Calculated properties

Ag8Cu (C2/m), (100) surface, 8.7 Å film / WC / work function φ 4.37 eV
CaAs2 (010) (No. 11), 3.8 Å film / HLE17 / work function φ 4.90 eV
β-RbCO2 (010), 5.6 Å film / DFT-HSE06 (remark: doubtful) / work function φ 3.70 eV
NbMoS2Se2 (No. 8), two-dimensional crystal, 1 layer / HSE06+D3(BJ) (remark: doubtful) / work function φ 5.73 eV
Li2UN2 (11-20) (No. 164), 5.2 Å film / DFT-r2SCAN / work function φ 2.98 eV
V3Ga2 (100) (No. 127), 6.5 Å film / r2SCAN+SOC / work function φ 4.43 eV
Mg4Au5Al (P4/mmm), (101) surface, 12.7 Å film / HISS / work function φ 3.87 eV
CaScPt2Al (100) (No. 119), 6.2 Å film / r2SCAN+SOC / work function φ 3.54 eV
Ti2W3, film, in (0001) orientation,, about 9 Å thick ({111} on the underlying cubic axes), with Al for the outermost Ti / v2-sregTM / work function φ 4.62 eV
ThCd2 (10-11) (No. 191), 13.3 Å film / DFT-PBEsol / work function φ 3.70 eV
Bi2S2Se, iodine substituting for selenium (I_Se) in a sheet, 1 in 7 / DFT (LDA) / work function φ 5.07 eV
Rh5Pt2 (100) (No. 139), 6.7 Å film / BEEF-vdW / work function φ 4.97 eV
CaNiRuGe2 (100) (No. 119), 6.0 Å film / DFT-HSE06 / work function φ 4.15 eV
LaRuPdSi2 (100) (No. 119), 8.2 Å film / DFT-PBEsol / work function φ 4.05 eV
Ti4NbGa3 (100) (No. 139), 6.5 Å film / DFT-HSE06 / work function φ 4.54 eV
molybdenum diphosphide (100) (No. 36), 6.2 Å film / DFT-PBEsol / work function φ 4.55 eV
Cs2NaTiCl6 (Fm-3m), (110) surface, 7.3 Å film / DFT (LDA) / work function φ 3.81 eV
W5Ag (Cmmm), (010) surface, 13.9 Å film / r2SCAN+SOC / work function φ 4.37 eV
TaNbAgS4, two-dimensional crystal / optB86b-vdW (remark: doubtful) / work function φ 5.90 eV
molybdenum diarsenide (010) (No. 36), 11.7 Å film / DFT-HSE06 / work function φ 4.85 eV
CdI2, neutral I vacancy in a sheet, 36-atom cell / DFT-r2SCAN / work function φ 3.68 eV
Zr4IrPt (101) (No. 124), 4.2 Å film / DFT-r2SCAN / work function φ 3.52 eV
AuInSn (110) (No. 216), 7.0 Å film / DFT (LDA) / work function φ 4.39 eV
Ag3Al5 (010) (No. 8), 7.3 Å film / DFT (LDA) / work function φ 4.34 eV